Compound & Space group & Case & Method & Gd isomer shift relative to the SmPd$_3$ source [mm/s] & Nuclear quadrupole coupling constant of gadolinium [mm/s] & Gadolinium electric field gradient (V$_{zz}$) [×10²¹ V/m²] & η$_Q$(Gd) \\
\hline
orthorhombic GdYB$_8$ & No. 65 & Gd-155 Moessbauer spectrometry & r2SCAN meta-GGA & 0.65 & 1.99 & 4.51 & 1 \\
GdScH2Cl4 & P-6m2 & 155Gd Mössbauer spectrum & r²SCAN+rVV10 & 0.54 & 5.05 & 11.5 & 0.01 \\
rhombohedral Gd$_6$NpO$_{12}$ & No. 148 & Gd-155 Moessbauer spectrometry & r2SCAN meta-GGA & 0.53 & -9.46 & -21.5 & 0.38 \\